compound; space group; system; functional; remark; result; experiment
MnInSiO₅; Pnnm, #58; -; r²SCAN+U; -; "largest local moment 3.30 μ_B; volume magnetization μ0M 0.00 T; min(E_non-FM) − EFM -43 meV per magnetic atom"; -
Sn₃Se₄; Pbam, #55; -; HSE06; -; theoretical minimum direct energy gap 0.56 eV; -
Na₂SiSe₃; Cmc2₁, #36; -; r²SCAN's bands fitted to HSE06's (with spin-orbit coupling); -; Eg used (HSE06+SOC) 3.16 eV; -
Hf5TiC5; C2/m; -; r2SCAN; -; "r2SCAN superconducting coherence length in the clean limit 1691 nm; London magnetic penetration depth of the defect-free crystal from r2SCAN 69 nm; r2SCAN product λ⟨ω²⟩ of EPC constant and mean square phonon frequency 841 meV²; ωln 32.4 meV"; -
PdZnIn; Cmcm; -; phonons alone in r²SCAN, at 300 K; -; r2SCAN electron mean free path at 300 K 10.5 nm; -
ZnGa₂GeN₄; Pmn2₁, #31; -; the Bethe-Salpeter equation for an X-ray absorption spectrum (on r²SCAN's bands); at one of N's 3 sites; BSE absorption cross-section at the first N K-edge peak 2.89 Mb; -
Fe₄Ir; I4/m, #87; -; r2SCAN; -; formation enthalpy -0.14 eV per atom; -
Ba2PdGa7; P4mm; spin-orbit: if heavy; phonons alone in r²SCAN, at 300 K; -; "phonon-limited electrical resistivity at 300 K (r2SCAN, including any spin-orbit correction) 30.30 μΩ-cm; electron λ_mfp (300 K, r2SCAN, any SOC correction applied) 6.6 nm"; -
Gd₆WO₁₂; R3̄, #148; -; r²SCAN, with HSE06's ε∞; -; ε(0) 23.7; -
LuCoGe; Pnma, #62; -; r2SCAN; -; bulk modulus K 108 GPa; -
CuAlSnS₄; Imma, #74; -; r2SCAN; -; "a-axis lattice thermal conductivity at 300 K (r2SCAN, phonon BTE) 6.28 W m⁻¹ K⁻¹; lattice thermal conductivity along the b axis at 300 K (BTE, r2SCAN) 6.59 W m⁻¹ K⁻¹; phonon thermal conductivity along the c axis at 300 K from r2SCAN Boltzmann transport calculations 5.92 W m⁻¹ K⁻¹; MFP below which phonons contribute 50% of κ_lat at 300 K (r²SCAN, BTE) 117.5 nm; Tr(κL)/3 of the isotopically pure material at 300 K (BTE, r2SCAN functional) 6.32 W m⁻¹ K⁻¹; 4ph scattering rate Γ_4ph normalised by the total rate for heat-carrying modes at 300 K (BTE with r2SCAN force constants) 7.5 %"; -
Ga₂Se₃; R3̄m, #166; -; HSE06+D3; -; formation enthalpy -0.56 eV per atom; Ga2Se3 (cubic, F-43m): formation enthalpy -408.8 kJ/mol (298 K)
ScB₄; P4/mbm, #127; -; r2SCAN; -; "1/α at 30.4 nm (TDDFT) 8.6 nm; 1/α at 58.4 nm (TDDFT) 11.6 nm; reflectance at a wavelength of 30.4 nm from time-dependent density functional theory 3.15 %; reflectance at a wavelength of 58.4 nm from time-dependent density functional theory 19.2 %"; -
Li₃CuS₂(121) surface; Ibam, #72; -; r²SCAN+rVV10; -; E_surf 0.52 J/m²; -
CaAu₁₀Al₂; Fmmm, #69; -; r2SCAN; -; "D_calc 14.05 g/cm³; decomposition energy ΔEd (compound minus competing phases) 10 meV atom⁻¹; E_coh 3.68 eV per atom; DOS at EF 0.27 per eV per atom"; -
HgZn₃O₄; Pmn2₁, #31; -; HSE06, on the structure from r²SCANh, of the electrons alone, at long wavelengths; -; "HSE06 refractive index 2.160; birefringence Δn calculated with HSE06 0.039"; -
Tl4Ca3O9; Cm; -; r²SCAN0; without LO-TO splitting; top zone-centre optical mode 626 cm-1; -
Be₂PN₃; Cmc2₁, #36; -; Boltzmann equation in the hybrid HSE06; -; "coherence (tunnelling) conductivity normalised to total κL at 300 K (HSE06 + BTE) 0.16 %; ratio of largest to smallest principal lattice thermal conductivity at 300 K from the phonon Boltzmann equation at the HSE06 level 1.40; HSE06 Boltzmann-transport lattice thermal conductivity κl along the poorest-conducting direction at 300 K 102.76 W m⁻¹ K⁻¹; mean relative phonon linewidth at 300 K (BTE, HSE06) 0.20 %; orientation-averaged phonon thermal conductivity at 300 K calculated with the HSE06 hybrid functional 121.4 W m⁻¹ K⁻¹"; -
RbCu₂TaSe₄(010) surface; Ama2, #40; -; r²SCAN+rVV10; -; E_surf 0.22 J/m²; -
Sc₂GeTe₄; C2/m, #12; -; r²SCAN+rVV10; -; "mean sound velocity (Debye average) 2.38 km s⁻¹; maximum sound velocity over all directions 3.88 km s⁻¹; minimum sound velocity over all directions 1.93 km s⁻¹; characteristic acoustic impedance of the polycrystalline material 20.3 MRayl; κ_min (Cahill, 300 K) 0.45 W m⁻¹ K⁻¹"; -
V3CrC; C2/m; -; r2SCAN; -; "D_calc 6.21 g/cm³; decomposition energy ΔEd (compound minus competing phases) 82 meV atom⁻¹; E_coh 5.28 eV per atom; DOS at EF 0.35 per eV per atom"; -
Sc₂Zr₃N₄; P3̄m1, #164; -; r2SCAN; -; "D_calc 5.89 g/cm³; decomposition energy ΔEd (compound minus competing phases) 36 meV atom⁻¹; E_coh 6.77 eV per atom; DOS at EF 0.22 per eV per atom"; -
In₃PS₃; Pmn2₁, #31; -; r2SCAN; -; mean atomic volume 27.0 A^3/atom; -
YIn₃N₄; Cm, #8; -; HSE06; -; "theoretical minimum direct energy gap 1.41 eV; theoretical band gap with SOC 1.34 eV; D_calc 6.31 g/cm³; decomposition energy ΔEd (compound minus competing phases) 132 meV atom⁻¹"; -
HfZr₄C₄; C2/m, #12; spin-orbit: if heavy; the bands' velocities (r²SCAN, with PBEsol's spin-orbit correction); -; ħω_p (r2SCAN, incl. any SOC correction) 3.40 eV; -
CaNi2(O2)(PO4)2; C2/m; -; r²SCAN+U; -; bulk modulus K 76 GPa; -
LiRuO₃(0001) surface; R3c, #161; -; r2SCAN; may be polar; E_surf 1.34 J/m²; -
Mg3MnNi8; R3m; -; r2SCAN; the magnetic order is undecided; "largest local moment 4.04 μ_B; volume magnetization μ0M 0.57 T; magnitude of the spin polarization at the Fermi level 51 %; min(E_non-FM) − EFM 2 meV per magnetic atom"; -
Ti₅NbMn₄; P4/mmm, #123; -; r2SCAN; the magnetic order is undecided; magnetic moment per atom 0.00 Bohr magnetons per atom; -
MgHg; Pm3̄m, #221; -; r2SCAN; -; "elastic shear modulus 15 GPa; elastic modulus (E) 42 GPa"; -
stannite-type CuZn₂GaSe₄; -; -; HSE06; -; theoretical electronic band gap 1.86 eV; -
melilite-type K₂CoV₂O₇; -; -; r²SCAN+U; -; "Λ50 (r2SCAN+U phonon BTE, 300 K) 8.5 nm; four-phonon contribution to the total scattering rate of heat-carrying phonons at 300 K (BTE, r2SCAN+U) 30.6 %"; -